Computed values

Task: estimate the r²SCAN on HSE06 geometries result for the complex formed by a substitutional C impurity at the O site and a substitutional Sn impurity at the Hf site (C_O–Sn_Hf) in monoclinic HfO2 (space group P21/c) (charge -1, spin 1/2, on the O site with 4 Hf at a mean 2.20 Å, about C1 symmetry, nucleus: Sn with 5 O at 2.05 to 2.34 Å and 1 C at 2.06 Å, part of the defect, 2.06 Å from the atom with the most spin) (remark: this charge is never the stable one).
Answer: net spin on the atom (in its Voronoi cell) -0.006 electrons

Q: What does r²SCAN on HSE06 geometries give for a substitutional Os impurity at the Ga site (Os_Ga) in zinc-blende GaP (charge 0, spin 1/2, about C3v symmetry, nucleus: P with 4 Ga at 2.36 Å, 6.0 Å from the atom with the most spin, mean of 3 alike)?
A: The net spin on the atom (in its Voronoi cell) is 0.022 electrons.

Q: What does r²SCAN on HSE06 geometries give for Ni on C's site in C (space group Fd-3m) (charge 0, spin 1, about C3v symmetry, nucleus: C with 4 C at 1.52 to 1.55 Å, 3.91 Å from the atom with the most spin, mean of 6 alike)?
A: The net spin on the atom (in its Voronoi cell) is 0.027 electrons.

Q: What does PBEsol on HSE06 geometries give for the complex formed by a substitutional F impurity at the O site and a substitutional P impurity at the Si site (F_O–P_Si) in sinoite (Si2N2O) (charge -1, spin 1/2, about C1 symmetry, nucleus: Si with 1 O at 1.63 Å and 3 N at 1.70 to 1.73 Å, 4.7 Å from the atom with the most spin) (remark: this charge is never the stable one)?
A: The net spin on the atom (in its Voronoi cell) is 0.012 electrons.

Task: estimate the HSE06 hybrid DFT result for the complex formed by a substitutional N impurity at the O site and a substitutional Sc impurity at the Hf site (N_O–Sc_Hf) in ordered Hf0.5Zr0.5O2 (space group Pc) (polar orthorhombic phase, Hf and Zr in alternate (001) planes, charge +1, spin 1/2, on the O site with 2 Hf and 1 Zr at a mean 2.11 Å, about C1 symmetry, nucleus: Sc with 6 O at 2.00 to 2.27 Å and 1 N at 2.08 Å, part of the defect, 2.08 Å from the atom with the most spin).
Answer: net spin on the atom (in its Voronoi cell) 0.001 electrons, net s spin on the atom (in its PAW sphere) -0.001 electrons and net d spin on the atom (in its PAW sphere) -0.001 electrons

Task: estimate the HSE06 hybrid DFT result for the Bi–vacancy pair (Bi_Si–V_Si) in Si-I (charge 0, spin 1/2, about Cs symmetry, nucleus: Bi with 3 Si at 2.71 Å, part of the defect, 3.35 Å from the atom with the most spin) (remark: the ground state is unsure; may be spin-contaminated).
Answer: net spin on the atom (in its Voronoi cell) 0.011 electrons, net s spin on the atom (in its PAW sphere) 0.015 electrons, net p spin on the atom (in its PAW sphere) -0.017 electrons and net d spin on the atom (in its PAW sphere) 0.007 electrons

Task: estimate the r²SCAN on HSE06 geometries result for the complex formed by a substitutional F impurity at the O site and H in an interstitial position (F_O–H_i) in zircon-type ZrSiO4 (charge -1, spin 1/2, about C1 symmetry, nucleus: O with 1 Si at 1.61 Å and 2 Zr at 2.20 to 2.23 Å, 2.23 Å from the atom with the most spin).
Answer: net spin on the atom (in its Voronoi cell) 0.030 electrons

Task: estimate the HSE06 hybrid DFT result for La on Zr's site next to a vacancy of O in monoclinic ZrO2 (space group P21/c) (charge -2, spin 1/2, on the O site with 3 Zr at a mean 2.09 Å, about C1 symmetry, nucleus: Zr with 7 O at 2.06 to 2.26 Å, 3.55 Å from the atom with the most spin).
Answer: net spin on the atom (in its Voronoi cell) 0.009 electrons, net s spin on the atom (in its PAW sphere) 0.002 electrons and net d spin on the atom (in its PAW sphere) 0.007 electrons